First-principles data

orthorhombic Y$_{2}$CoPtAl$_{4}$ in Amm2
functional: r²SCAN
number of electrons in occupied 3p states per Al atom: 2.3
band center ε_3p − E$_{F}$ of occupied Al states: -2.89 eV

hexagonal Y$_{5}$AgSn$_{3}$ in P6$_{3}$/mcm
functional: r²SCAN
number of electrons in occupied 4d states per Y atom: 2.0
band center ε_4d − E$_{F}$ of occupied Y states: -1.92 eV
number of electrons in occupied 4d states per Ag atom: 9.8
band center ε_4d − E$_{F}$ of occupied Ag states: -5.43 eV
number of electrons in occupied 5s states per Sn atom: 1.4
band center ε_5s − E$_{F}$ of occupied Sn states: -7.52 eV